crystal, space group, system, theory, defect formation enthalpy ΔH_f [eV]
Cs2MgTe2, Ibam, "neutral magnesium vacancy defect, magnesium-rich environment", r²SCAN+rVV10, 4.08
GdAuZn2, Cmcm, "neutral Au vacancy, Au-rich", r²SCAN, 2.20